Calculated properties

amorphous oxide of In and Ga in the atomic ratio 1:1, Ga atom (bonded to 4 O at 1.84 to 1.94 Å), sample 7, generated by quenching, no defect introduced | HSE06 on r2SCAN geometries (remark: such values missed their lab check; a learned potential made the glass; the sign means little, as η is near 1) | quadrupole coupling C_Q of ⁷¹Ga 22.8 MHz
amorphous In-Ga oxide (In:Ga = 1:2), Ga atom (neighbours O at 1.85, 1.87 and 1.88 Å; H at 1.60 Å; nearest metal Ga at 3.06 Å; 1.6 Å from the defect) at an O vacancy holding one H (charge +1; as H on metal; the missing O was bonded to 1 In and 2 Ga; nearest metals Ga at 1.8 Å, Ga at 1.9 Å, In at 2.1 Å, Ga at 3.0 Å and Ga at 3.3 Å) | r²SCAN (remark: such values missed their lab check; a learned potential made the glass) | quadrupole coupling C_Q of ⁷¹Ga 16.2 MHz | field-gradient asymmetry η 0.55